First-principles data

Q: What does LAK on r2SCAN geometries give for an O atom (bonded to 1 In and 2 Zn; 3.85 Å from the defect) at an O vacancy with one H 3.6 Å away (charge -1; as H on metal; the missing O was bonded to 1 In and 3 Zn; the metals nearest to the vacant site are In at 2.0 Å, Zn at 2.1 Å, In at 2.4 Å, In at 2.6 Å and Zn at 3.1 Å) in non-crystalline In-Zn oxide of metal composition In:Zn = 1:1 (remark: such values missed their lab check; a learned potential made the glass; it may ionize in a larger cell; metals trap two of the electrons, and in HSE06 such forms are almost never as stable as charge +1)?
A: The quadrupole coupling C_Q of ¹⁷O is 2.05 MHz.

Q: What does B3LYP-D4/C-PCM give for the wet-etch intermediate for aqueous HF-aided hydrolytic cleavage of the Si-O bond in Si(OSiH₃)₃-OH, a cluster model of SiO₂ (3 further explicit waters, etchant at 1 mol/L, associative path; at this point: adduct)?
A: The Si-O distance (bond to the leaving group) is 1.998 Å.

Q: What does r2SCAN ΔSCF on r2SCAN+rVV10 geometries give for an F atom (bonded to C; F-C 1.32 Å; one of 2 alike) of intact adsorbed hexafluoroacetylacetone (enol) on clean MgO(100) (θ = 0.71 nm⁻²) (remark: not checked against measurements; at best metastable, as a reacted form is lower; a bond of the surface opens)?
A: The core-level F 1s binding-energy shift (relative to F bonded to C in gaseous Hhfac, F-C 1.35 Å) is -1.34 eV, the initial-state part of the F 1s shift (relative to F bonded to C in gaseous Hhfac, F-C 1.35 Å) is -0.65 eV and the final-state (screening) part of the F 1s shift (relative to F bonded to C in gaseous Hhfac, F-C 1.35 Å) is -0.69 eV.

Q: What does RPBE//r2SCAN+rVV10 give for the ligand transfer F* + SiBr4 → Br* + SiFBr3, which hands Br to a top Mg atom (originally bonded to 5 F) on MgF₂(110) slab (1.58 nm² slab cell) (remark: not checked against measurements; the ligand ends on another atom)?
A: The reaction energy (from the separated reactants to the separated products) is 0.16 eV and the desorption energy of the gaseous product is -0.66 eV.

Q: What does r2SCAN give for antimony on a lattice site (Sb_Ir) in cubic iridium (Ir) (space group Fm-3m) (remark: not checked against measurements)?
A: The solution energy (against bulk Sb) is 1.18 eV.

Q: What does PBEsol give for Zn_5/SiO₂(101) (α-cristobalite, 2.4 OSiMe3 nm⁻², 2.4 OH nm⁻²) (not reacted with the substrate) (remark: the same calculation in r2SCAN+rVV10 missed its lab check; an atom lies within the surface; the flat form may be barely stable, or a saddle; the flat form isn't level)?
A: The energy of the heaped or upright form less the flat-lying form is -0.64 eV.

Q: What does r2SCAN give for heavily As-doped In₂O₃ (Ia-3) with 3.12% substitution on the In sublattice (9.5×10²⁰ cm⁻³) (ordered neutral dopants, site CN = 6 (O neighbors), undoped-host lattice (r2SCAN), site sym. 1, w/o SOC) (remark: not checked against measurements; another form is close in energy, and other methods may prefer it; the conduction band edge is ill-defined)?
A: The shift on doping of the lowest level into which the conduction band edge splits is -0.695 eV, the spectral weight of the lowest level into which the conduction band edge splits is 44 %, the shift on doping of the second-lowest level into which the conduction band edge splits is 0.458 eV and the spectral weight of the second-lowest level into which the conduction band edge splits is 53 %.

Task: estimate the harmonic transition-state theory on r2SCAN+rVV10//rev-vdW-DF2 result for the acac* → CH₃CCHC(CH₃)O* + O* step on the Al/Ru-terminated (110) facet of RuAl (acac: acetylacetonate) (remark: the same calculation in rev-vdW-DF2 missed its lab check on barriers; the slab's lower magnetic state isn't used).
Answer: log10 of the forward rate constant in s⁻¹ (200 °C) 7.5, log10 of the forward rate constant in s⁻¹ (300 °C) 8.5, log10 of the forward rate constant in s⁻¹ (400 °C) 9.2 and log10 of the backward rate constant in s⁻¹ (300 °C, per site at unit coverages) 1.2

Q: What does HSE06 ΔSCF on r2SCAN+rVV10 geometries give for an O atom (in C5CrO5; bonded to C; 2.7 Å above the adsorbate-free surface's top heavy atom; one of 4 alike) of the adsorbed product of the step Cr(CO)6 → Cr(CO)5* + CO on hydroxylated (0001) surface of α-Al₂O₃ with a bridging OH density of 15.3 nm⁻² (θ = 0.73 nm⁻²) (remark: its lab check passed, but had no case like this; the product may have lower forms)?
A: The core-level O 1s binding energy (from the vacuum level of the adsorbate-free surface, calibrated to one measured line) is 537.86 eV and the core-level O 1s binding-energy shift (relative to the substrate's own line) is 3.71 eV.

Task: estimate the r2SCAN+rVV10 result for zinc blende Al0.75Sc0.25N with P on 2.08% of the anion sites (stress-free, one quasi-random Al36Sc12PN47 cell) (remark: not checked against measurements).
Answer: energy relative to the wurtzite phase 99.6 meV per formula unit

Task: estimate the r2SCAN molecular dynamics result for the recoil ejection of HfCl from the surface of chlorine-modified reconstructed m-HfO₂(001), with O replaced by 2 Cl (2.8 per 100 Å²) (collective outward surface-normal kick of HfCl, 3 Hf-O and 1 Hf-Cl substrate bonds, Hf 2.27 Å below the highest atom, 1.06 nm² cell, 0 K) (remark: not checked against measurements; may be off, as the trajectory didn't conserve energy well; a weaker kick sends it skimming sideways, and might free it in the end; the threshold for a recoil of one of its atoms alone could be quite different).
Answer: threshold recoil energy (at which the Hf leaves as HfCl2O) 11.6 eV

Task: estimate the ωB97X-D3(BJ) result for gas-phase ligand exchange between In(C₂H₅)₂F and Zn(C₂H₅)₂ to form In(C₂H₅)₃ and Zn(C₂H₅)F.
Answer: reaction entropy at 298 K and 1 bar -12.0 J/(mol K) and zero-point contribution to the reaction enthalpy -1.1 kJ/mol

Task: estimate the PBEsol on r2SCAN geometries result for N on O's site (1.9 Å into the amorphous SiO2 from the electrode's outer plane; nearest its centre are N at 0.0 Å, Si at 1.6 Å and Si at 1.7 Å) in a stack of TiN(001)/a-SiO₂/TiN(001) MIM structure with 1.7 added oxygen atoms per nm² (remark: atoms' shifts narrowly missed their lab check; one small model of the interface).
Answer: initial-state Si 2p binding-energy shift caused by the defect (one atom 1.6 Å from the defect's centre) -0.81 eV, initial-state Si 2p binding-energy shift caused by the defect (one atom 1.7 Å from the defect's centre) -0.73 eV, initial-state Ti 2p binding-energy shift caused by the defect (one atom 2.0 Å from the defect's centre) 0.02 eV, initial-state O 1s binding-energy shift caused by the defect (mean over 2 atoms 2.6 Å from the defect's centre, the lower in value of 2 sorts there) -0.33 eV, initial-state O 1s binding-energy shift caused by the defect (one atom 2.6 Å from the defect's centre, the higher in value of 2 sorts there) 0.01 eV and initial-state N 1s binding-energy shift caused by the defect (one atom 2.6 Å from the defect's centre) -0.07 eV

Q: What does r2SCAN give for an O atom (bonded to 2 In and 1 Ga; 3.26 Å from the defect) at interstitial H (charge -1; as a hydroxyl; nearest metals Ga at 2.4 Å, Zn at 2.4 Å, Ga at 2.5 Å, Ga at 2.5 Å and In at 2.8 Å) in amorphous InGaZnO_x (In/Ga/Zn molar ratio 1/4/1) (remark: such values missed their lab check; a learned potential made the glass; metals trap two of the electrons, and in HSE06 such forms are almost never as stable as charge +1)?
A: The quadrupole coupling C_Q of ¹⁷O is 4.75 MHz and the field-gradient asymmetry η is 0.54.

Task: estimate the HSE06 result for Hf on Al's site next to Zr on Al's site in wurtzite AlN (space group P63mc) (charge +1, spin 1/2, about C1 symmetry, nucleus: Al with 4 N at 1.86 to 1.90 Å, 5.4 Å from the atom with the most spin) (remark: the isotropic part lacks core polarization).
Answer: principal ²⁷Al hyperfine value (smallest in size) 14.9 MHz, principal ²⁷Al hyperfine value (middle in size) 15.2 MHz and principal ²⁷Al hyperfine value (largest in size) 17.5 MHz

Task: estimate the all-electron r2SCAN ΔSCF on r2SCAN+rVV10 geometries result for an S atom (bonded to 4 F) of gaseous sulfur tetrafluoride (SF4) (isolated-molecule calculation).
Answer: core-level S 2p3/2 binding-energy shift (relative to S bonded to 2 H in gaseous H2S) 6.80 eV